Computed values

Within transition-state theory on rev-vdW-DF2//r2SCAN+rVV10, the reaction Ru(tmm)(CO)3 → Ru(tmm)(CO)2* + CO* (Ru(tmm)(CO)3 = tricarbonyl(trimethylenemethane)ruthenium) at a full inhibitor layer of trimethoxy(propyl)silane (bound by Si(nPr)(OMe)3 → SiC5H13O2* + CH2O* + ½ H2; 2.0 per nm²), less one molecule per cell, on bare (110) face of molybdenum (supercell area 1.54 nm², p_gas = 10 Pa) (remark: not checked against measurements; the inhibitors move aside, over an unknown barrier; the product can fall back, so it assumes a further step that takes 1 s; with estimated vibrations) is found to have a log10 of the site-normalized net reaction rate in s⁻¹ at 150 °C, with competing channels neglected of -7.6, a log10 of the site-normalized net reaction rate in s⁻¹ at 250 °C, with competing channels neglected of -6.1 and a log10 of the site-normalized net reaction rate in s⁻¹ at 350 °C, with competing channels neglected of -5.0.